{"compound": "Cd4TeSe3", "space_group": "P-43m", "method": "r2SCAN+rVV10 shifted to the HSE06 gap", "n∞": 2.55, "clamped-ion dielectric permittivity ε(∞)": 6.51, "index of refraction n for 589 nm light": 2.73, "direct absorption onset at α = 1 μm⁻¹ [eV]": 1.42, "calculated excess of the optical onset over the energy gap [eV]": 0.02, "direct absorption onset at α = 10 μm⁻¹ [eV]": 2.91}